Calculated properties

Within DFT-r2SCAN, a nearest-neighbor Al<sub>Ga</sub>–In<sub>Ga</sub> pair in wurtzite GaN (q = 0) (remark: such values missed their lab check) is found to have a ΔE<sub>B</sub>(N 1s) w.r.t. perfect bulk (initial-state approx., 1 atom, 1.2 Å from defect center) of -0.33 eV, a N 1s ΔBE (initial state, defective minus perfect crystal, 2-atom average at 2.5 Å from the defect center) of -0.15 eV, a N 1s ΔBE (initial state, defective minus perfect crystal, 2-atom average at 2.7 Å from the defect center) of -0.13 eV, a ΔE<sub>B</sub>(N 1s) w.r.t. perfect bulk (initial-state approx., 1 atom, 3.3 Å from defect center) of -0.23 eV, a ΔE<sub>B</sub>(N 1s) w.r.t. perfect bulk (initial-state approx., 1 atom, 3.5 Å from defect center) of -0.12 eV and a ΔE<sub>B</sub>(N 1s) w.r.t. perfect bulk (initial-state approx., 1 atom, 3.6 Å from defect center) of 0.11 eV.
Within DFT-r2SCAN, Mg on B's site next to Mg on B's site in h-BN [P63/mmc] (at the measured lattice, charge 0) (remark: such values missed their lab check) is found to have an initial-state N 1s core-level shift (CLS, binding-energy scale) from pristine bulk for one atom in the shell 3.5 Å from the defect center, higher in value of the shell's 2 site classes of 1.04 eV and a ΔE<sub>B</sub>(N 1s) w.r.t. perfect bulk (initial-state approx., 1 atom, 3.6 Å from defect center) of 0.90 eV.
Ca on Al's site next to Ge on Al's site in wurtzite AlN [P63mc] (charge 0) was studied in DFT-r2SCAN (remark: such values missed their lab check), where its ΔE<sub>B</sub>(N 1s) w.r.t. perfect bulk (initial-state approx., 1 atom, 1.3 Å from defect center) equals 0.03 eV, its ΔE<sub>B</sub>(N 1s) w.r.t. perfect bulk (initial-state approx., 1 atom, 2.4 Å from defect center) equals 1.03 eV, its ΔE<sub>B</sub>(N 1s) w.r.t. perfect bulk (initial-state approx., 1 atom, 2.5 Å from defect center) equals 0.99 eV, its N 1s binding energy shift from the defect-free crystal in the initial-state approximation, for one atom 2.7 Å from the defect centre (lower value of 2 site types at this distance) equals -1.01 eV, its initial-state N 1s core-level shift (CLS, binding-energy scale) from pristine bulk for one atom in the shell 2.7 Å from the defect center, higher in value of the shell's 2 site classes equals -0.72 eV and its ΔE<sub>B</sub>(N 1s) w.r.t. perfect bulk (initial-state approx., 1 atom, 3.3 Å from defect center) equals 0.81 eV.